First-principles data

amorphous In-Ga-Zn oxide (In:Ga:Zn = 2:1:3), O atom (bonded to 4 In; 3.74 Å from the defect) at interstitial H (charge +1; as a hydroxyl; nearest metals In at 2.5 Å, Zn at 2.6 Å, In at 2.6 Å, Zn at 2.7 Å and Zn at 2.8 Å) by HSE06 on r2SCAN geometries (remark: such values missed their lab check; a learned potential made the glass) → C_Q (e²qQ/h) of ¹⁷O -1.44 MHz
hydroxylated m-HfO2(-111) termination (per nm²: 2.3 terminal OH, 2.3 μ-OH, 2.3 H2O), N atom (in C12H33HfN4; bonded to 2 C and Hf; one of 2 alike) of reacted Hf(NEtMe)4 (turned into C12H33HfN4 (with H from the slab, on Hf and O)), adsorption density 0.76 nm⁻² by PBEsol ΔSCF on r2SCAN+rVV10 geometries (remark: not checked against measurements; other products may be lower) → N 1s binding energy shift vs. N bound to 2 C and Hf in gaseous TEMAH -0.47 eV
gas-phase dissociative ionization e⁻ + ScH(OiPr)2 → Sc(OiPr)2⁺ + H + 2 e⁻ by ωB97M-V//ωB97X-D3(BJ) (remark: not checked against measurements) → reaction threshold energy from thermochemistry at 0 K 8.64 eV
amorphous indium-zinc oxide (1:1 In:Zn), O atom (bonded to 2 In and 2 Zn; 2.98 Å from the defect) at an O vacancy with one H 2.0 Å away (charge -1; as H on metal; the missing O was bonded to 3 In and 1 Zn; the metals nearest to the vacant site are Zn at 1.5 Å, In at 2.0 Å, In at 2.3 Å, In at 2.8 Å and In at 3.0 Å) by DFT (r2SCAN) (remark: such values missed their lab check; a learned potential made the glass; it may ionize in a larger cell; metals trap two of the electrons, and in HSE06 such forms are almost never as stable as charge +1) → C_Q (e²qQ/h) of ¹⁷O 2.17 MHz, quadrupolar asymmetry 0.23
gaseous Sb(OEt)3, name: triethoxoantimony by G0W0@ωB97X-D3(BJ)//ωB97X-D3(BJ) (remark: not checked against measurements) → BE of occupied level 20 (levels counted from the highest, degeneracies grouped) 23.9 eV, BE of occupied level 21 (levels counted from the highest, degeneracies grouped) 30.0 eV, BE of occupied level 22 (levels counted from the highest, degeneracies grouped) 30.7 eV
clean Si0.5Ge0.5(100)-p(2×2) with buckled dimers, Hf atom (bonded to 4 Cl, and to 2 Ge of the surface) of intact adsorbed HfCl4, adsorption density 0.82 nm⁻² by PBEsol ΔSCF on r2SCAN+rVV10 geometries (remark: its lab check passed, but had no case like this; one random arrangement of the alloy; its calibration, in a metal, may not carry over; less sure, as electrons probably drifted into a level that the hole pulls down; less sure for a transition metal in a compound) → BE(Hf 4f7/2) relative to E_vac of the surface prior to adsorption (single-line experimental calibration) 21.65 eV
amorphous InGaZnO4 with 6.9 OH per nm², Cl atom (in Cl2HOSi; bonded to Si; one of 2 alike) of the adsorbed product of the step O-SiCl3* + H2O → O-SiCl2(OH)* + HCl (earlier: SiCl4 binds at O-H and loses Cl as HCl), coverage 0.86 per nm² by r2SCAN+rVV10 (remark: one small patch, and a learned potential made the glass; the surface is metastable, as it has a lower form; the product may have lower forms) → Cl-Si bond distance 2.04 Å, z − z(top heavy atom of the adsorbate-free surface) 1.7 Å
amorphous indium-zinc oxide (1:5 In:Zn), Zn atom (bonded to 4 O; 3.83 Å from the defect) at an O vacancy (charge +2; the missing O was bonded to 2 In and 2 Zn; nearest metals Zn at 2.0 Å, In at 2.4 Å, Zn at 2.6 Å, In at 2.9 Å and Zn at 3.3 Å) by LAK on r2SCAN geometries (remark: such values missed their lab check; a learned potential made the glass) → nuclear quadrupole coupling constant C_Q of ⁶⁷Zn 21.0 MHz
2×2 In adatom structure of clean InN(0001), neutral Si atom on In's site, 1.30 nm² surface cell by rev-vdW-DF2//r2SCAN+rVV10 (remark: r2SCAN+rVV10 missed its lab check; the polar slab has an unscreened field) → E_seg, L5 → adatom position (negative if favorable) 2.89 eV, segregation energy E(adatom-bearing top-layer site) − E(atomic layer 5) 0.38 eV, segregation energy from the fifth atomic plane to a 3-fold site in the topmost plane (negative means favourable) 0.49 eV, energy of segregation to atomic layer 3 from atomic layer 5 (negative values favor segregation) -0.28 eV
initially bare α-quartz SiO2(0001), closed by siloxane bridges, after replacing 1.4 O per nm² by 2 Cl each, reaction O(surface) + 2 HCl(g) → 2 Cl(surface) + H2O(g), 1.44 nm² cell by HSE06//r2SCAN+rVV10 (remark: not checked against measurements; a rebuilt layer, which a real surface needn't reach) → average ΔE of reaction over the coverage range from zero to the present coverage 0.11 eV, mean reaction energy between 0.7 nm⁻² and this coverage 0.31 eV
ZnO, layered hexagonal, buckling suppressed by constraint, Ge dopant on 2.08% and compensating V_cation on 2.08% of cation sites, fully relaxed, single Zn46GeO48 SQS by r2SCAN+rVV10 (remark: not checked against measurements) → unit-cell edge length a 3.413 Å, cell length c 4.437 Å
dissociation of adsorbed Si2H6 into SiH3SiH2* and H* on Ni-terminated δ-Ni2Si(100) (lattice parameters b < a < c) bearing 13.4 Si atoms per nm², surface cell area 1.05 nm² by rev-vdW-DF2 (remark: the surface itself rearranges) → transition-state Si–H bond length for the bond being broken 1.82 Å, magnitude of the imaginary vibrational wavenumber at the saddle point, slab kept rigid 297 1/cm, q_ads(TS), net Bader charge -0.35 e, E_ZPE(TS) − E_ZPE(IS) -0.07 eV